We ran LDA on ZnSe (P6422, No. 181) (remark: doubtful) and found that its hole effective mass m_h* harmonically averaged over directions is 0.368 m₀. As measured, ZnSe (zincblende, F-43m) has a hole mass of 0.6 m_e (300 K).